Within r²SCAN, AsGe [P6$_3$/m] is found to have a shear modulus of 9 GPa and a Young's modulus of 22 GPa.